Relaxed structures from a DFT study of the reaction (CH3)2NNH2* → CH3N(CH2)NH2* + H* on Mo(110) precovered with 4.5 N(CH3)2 per nm²

They can include metastable forms and reference structures, such as a clean host or a free molecule. Learned potentials proposed many of the starting structures, and made any amorphous part.

A slab (C10H30Mo64N5), relaxed in rev-vdW-DF2 with the first 32 atoms held:
109
Lattice="10.9074 0 0 -3.6358 10.2836 0 0 0 25" pbc="T T F"
Mo 0 0 6
Mo 2.727 0 6
Mo 5.454 0 6
Mo 8.181 0 6
Mo -0.909 2.571 6
Mo 1.818 2.571 6
Mo 4.545 2.571 6
Mo 7.272 2.571 6
Mo -1.818 5.142 6
Mo 0.909 5.142 6
Mo 3.636 5.142 6
Mo 6.363 5.142 6
Mo -2.727 7.713 6
Mo 0 7.713 6
Mo 2.727 7.713 6
Mo 5.454 7.713 6
Mo 0.909 1.285 8.226
Mo 3.636 1.285 8.226
Mo 6.363 1.285 8.226
Mo 9.089 1.285 8.226
Mo 0 3.856 8.226
Mo 2.727 3.856 8.226
Mo 5.454 3.856 8.226
Mo 8.181 3.856 8.226
Mo -0.909 6.427 8.226
Mo 1.818 6.427 8.226
Mo 4.545 6.427 8.226
Mo 7.272 6.427 8.226
Mo -1.818 8.998 8.226
Mo 0.909 8.998 8.226
Mo 3.636 8.998 8.226
Mo 6.363 8.998 8.226
Mo -1.812 5.124 10.447
Mo 6.371 5.138 10.448
Mo -0.021 7.723 10.446
Mo 8.166 7.721 10.437
Mo -3.617 10.274 10.442
Mo 1.798 2.588 10.456
Mo 4.516 2.602 10.482
Mo 7.258 2.582 10.455
Mo 9.983 2.58 10.452
Mo 0.936 5.115 10.481
Mo 3.659 5.127 10.467
Mo 5.427 7.742 10.472
Mo 2.691 7.75 10.491
Mo 1.852 10.247 10.483
Mo -0.874 10.255 10.47
Mo 4.561 10.267 10.477
Mo 0.938 1.281 12.52
Mo 3.644 1.269 12.531
Mo 9.071 1.322 12.536
Mo -0.901 6.409 12.529
Mo 1.818 6.449 12.54
Mo 4.519 6.439 12.533
Mo 7.266 6.406 12.535
Mo 6.345 1.299 12.552
Mo 8.161 3.862 12.61
Mo 5.459 3.808 12.702
Mo -0.016 3.898 12.682
Mo -1.835 9.03 12.671
Mo 6.413 8.979 12.656
Mo 2.709 3.854 12.896
Mo 0.899 8.985 12.935
Mo 3.712 8.987 12.931
N 1.133 3.663 14.506
N 4.253 4.003 14.507
N -0.765 8.729 14.526
N 5.409 9.192 14.537
H 1.03 1.499 14.644
H -0.798 6.546 14.621
N 2.322 9.154 14.604
H 8.738 1.05 14.706
H 4.245 6.143 14.694
H 6.198 1.002 14.806
H 4.159 1.953 14.987
H 1.122 5.702 15.049
H 6.023 7.209 15.002
H 2.869 0.467 15.146
H 2.341 7.094 15.066
C -1.021 7.462 15.219
C 9.178 0.18 15.254
C 0.938 2.425 15.257
C 4.417 5.223 15.294
C 5.973 0.096 15.407
H 10.237 0.383 15.478
C 4.361 2.912 15.479
C 0.971 4.722 15.51
H -2.074 7.388 15.544
C 5.885 8.179 15.496
C -1.001 9.759 15.546
C 2.342 8.061 15.582
H -0.066 2.415 15.721
H 5.431 5.271 15.733
H 5.01 0.266 15.911
H 5.377 2.869 15.921
H -0.047 4.698 15.947
H 6.865 8.483 15.912
H -2.061 9.761 15.874
H 1.692 2.307 16.061
H 3.679 5.28 16.119
H -0.377 7.348 16.115
H 6.745 0.036 16.193
H 8.639 0.165 16.223
H 3.246 8.11 16.216
H 3.64 3.053 16.309
H 1.695 4.593 16.34
H 1.467 8.116 16.255
H 5.192 8.059 16.354
H -0.386 9.57 16.449
